First-principles data

| formula | symmetry | system | theory | remark | result |
|---|---|---|---|---|---|
| isolated Co atom on a single WSe2 layer | - | - | transition-state theory on rev-vdW-DF2 with r²SCAN+rVV10's prefactor | the same calculation in r2SCAN+rVV10 missed its lab check on barriers; assumes that the spin changes freely along the path | hopping rate per path in the easiest direction at 25 °C 2.3e-05 s⁻¹; hopping rate per path in the easiest direction at 100 °C 0.10 s⁻¹; hopping rate per path in the easiest direction at 250 °C 1400 s⁻¹; hopping rate per path in the easiest direction at 400 °C 280000 s⁻¹ |
| LiSr2Ge3 | Fddd, No. 70 | r²SCAN geometry, a < b < c setting | r2SCAN meta-GGA | its Fermi surface is small, so slight doping could change this greatly | ballistic-limit conductance per cross-sectional area, current crossing the (001) plane 0.0344 ×10¹⁵ S/m²; ballistic-limit conductance per cross-sectional area, current crossing the (100) plane 0.0371 ×10¹⁵ S/m²; ballistic-limit conductance per cross-sectional area, current crossing the (010) plane 0.0562 ×10¹⁵ S/m²; ballistic-limit conductance per cross-sectional area, current crossing the (110) plane 0.0445 ×10¹⁵ S/m²; ballistic-limit conductance per cross-sectional area, current crossing the (101) plane 0.0371 ×10¹⁵ S/m²; ballistic-limit conductance per cross-sectional area, current crossing the (011) plane 0.0494 ×10¹⁵ S/m² |
| amorphous multicomponent oxide with In, Ga and Zn cations in a mole ratio of 3:2:1 | - | H atom (neighbours Ga at 1.57 Å (which has 3 O), Zn at 1.93 Å (4 O); nearest O at 2.43 and 2.63 Å) at an O vacancy holding one H (charge 0; as H on metal; the missing O was bonded to 1 Ga and 3 Zn; nearest metals Zn at 1.7 Å, Ga at 1.8 Å, Zn at 2.0 Å, In at 3.2 Å and Ga at 3.5 Å) | LAK on r²SCAN geometries | not checked against measurements; a learned potential made the glass; this form is never the stable one in HSE06 | isotropic ¹H HFCC 3.5 MHz; principal hyperfine parameter A_ii of ¹H (smallest in magnitude) 2.4 MHz; ¹H hyperfine coupling tensor principal component (intermediate in magnitude) 2.6 MHz; ¹H A-tensor principal value (largest by absolute value) 5.6 MHz |
| h-BN | P6_3/mmc, No. 194 | B vacancy, at the measured lattice, charge -2, spin 1/2, about Cs symmetry, nucleus: B with 3 N at 1.43 to 1.45 Å, 3.78 Å from the atom with the most spin, mean of 2 alike | r²SCAN on HSE06 geometries | - | ¹¹B quadrupolar coupling constant C_Q 3.72 MHz; spin density integrated over the atom's Voronoi cell 0.002 electrons |
| Zn4 cluster adsorbed on the clean (-111) surface of monoclinic HfO2 | - | unreacted with the surface | r²SCAN+rVV10 | this method missed its lab check | energy of the heaped or upright form less the flat-lying form 0.01 eV |
| PF* → F* + P* on the Si-terminated (011) facet of RhSi (MnP structure type, axes b < a < c) | - | - | RPBE//rev-vdW-DF2 | - | E_TS − E_IS, with the adsorbed reactant as initial state 0.49 eV |
| anatase TiO2 with 1 N for O and 1 interstitial H in 16 formula units | - | lowest arrangement found, stress-free, space group Pm | DFT (PBEsol) | not checked against measurements | calculated VBM–CBM gap 1.95 eV |
| gaseous AsO2 | - | name: arsenic dioxide | B2GP-PLYP-D3(BJ)//ωB97X-D3(BJ) | not checked against measurements | first vertical ionization energy 11.87 eV; AIE 10.74 eV; vertical first electron affinity 3.27 eV; EA_ad 3.51 eV; anion vertical detachment energy 3.67 eV |